Simulation summary

Crystal, Theory, Remark, Shortest distance to an Cu atom at the transition state of the lowest-barrier hop [Å], "Perpendicular height at the transition state for the most favourable hop, referenced to the clean surface's highest atom [Å]", "q_Bader(TS), lowest-barrier hop [e]", Unsigned Hirshfeld spin moment of the adatom in the transition state for the easiest hop [Bohr magnetons]
"lone W adatom on the Ge-alloyed Cu(100) surface, with Ge in 25% of top-layer sites", r2SCAN+rVV10, functionals disagree on its spin; the added element's arrangement is assumed, 2.38, 1.58, 0.35, 3.37